Calculated properties

- AcInOTe2 in P4/nmm, no. 129: MACE-MPA-0 (machine-learned potential) (remark: without LO-TO splitting) ω_max(Γ) 392 cm^-1